Computed values

- W2SnS6 in P3m1: PBE+D3(BJ) D(E) averaged from about 0.4 eV below to about 0.4 eV above EF 0.089 states/eV per atom
- (100)-oriented Hf₂VC₃ surface in C2/m, 13.5 Å thick: DFT (PBE) (remark: doubtful: the k-mesh, or the interpolation on it, may be too coarse) D(E) averaged from about 0.2 eV below to about 0.2 eV above EF 0.277 states/eV per atom